Simulation summary

MACE-MPA-0 (machine-learned potential) predicts that CoCu (space group Cmmm) (at 2 GPa) has an enthalpy relative to the P3m1 phase of 126.3 meV atom⁻¹.